Simulation summary

Calculations on an O atom (bonded to 3 In and 1 Ga; to 2 In and 1 Ga without the defect; 3.97 Å from the defect) at an O vacancy (charge +2; the missing O was bonded to 1 In and 2 Ga; nearest metals In at 1.9 Å, Ga at 2.2 Å, Ga at 2.7 Å, Ga at 3.4 Å and Ga at 3.5 Å) in non-crystalline In–Ga–Zn oxide with [In]:[Ga]:[Zn] = 3:2:1 with r²SCAN (remark: such values missed their lab check; a learned potential made the glass; includes a lasting rearrangement of the glass) yield a ¹⁷O QCC (C_Q) of 1.82 MHz and a quadrupole asymmetry parameter η of 0.48. With HSE06 on r2SCAN geometries, we obtain for a Ga atom (bonded to 4 O; 3.86 Å from the defect) at an O vacancy holding one H (charge -1; as H on metal; the missing O was bonded to 2 Ga and 1 Zn; nearest metals Zn at 1.6 Å, Ga at 1.7 Å, Ga at 1.9 Å, Ga at 3.2 Å and Ga at 3.2 Å) in non-crystalline In–Ga–Zn oxide with [In]:[Ga]:[Zn] = 1:4:1 (remark: such values missed their lab check; a learned potential made the glass; metals trap two of the electrons, and in HSE06 such forms are almost never as stable as charge +1; the sign means little, as η is near 1) a ⁷¹Ga quadrupolar coupling constant C_Q of -9.9 MHz. Calculations on an Au atom occupying a Hf lattice site in ZrHfO4 in Pc, No. 7 (polar orthorhombic phase, Hf and Zr in alternate (001) planes, charge 0, spin 1/2, about C1 symmetry, nucleus: O with 2 Hf at 2.04 to 2.12 Å and 1 Zr at 2.16 Å, 2.52 Å from the atom with the most spin) with HSE06 yield an isotropic ¹⁷O HFCC of -10.8 MHz, an electron–nuclear dipolar coupling constant T for ¹⁷O (A∥ = A_iso + 2T) of -9.05 MHz, an eQV_zz/h at the ¹⁷O nucleus of 1.46 MHz, a η of 0.63, a site spin magnetisation (Voronoi-cell integration) of 0.052 electrons and a s-projected spin magnetization within the atom's PAW sphere of 0.002 electrons. With r²SCAN, we obtain for V_O+N near the SiO2/Si0.75Ge0.25(001) interface, with the Si0.75Ge0.25 strained to Si (0.3 Å from interface 1 on the Si0.75Ge0.25 side) (remark: one site in one model; not checked against measurements) an E_bind of N (isolated-atom reference, positive = stable against loss of the atom), same charge 0 with and without the atom of 5.84 eV, a N binding energy Eb (free-atom reference, EF at the Si0.75Ge0.25 VBM, positive = bound) of 5.97 eV, an E_bind(N) (isolated-atom reference, exothermic positive, EF at midgap of Si0.75Ge0.25) of 6.25 eV and a N binding energy relative to the gas-phase atom (positive when bound, electron chemical potential at the Si0.75Ge0.25 CBM) of 6.54 eV.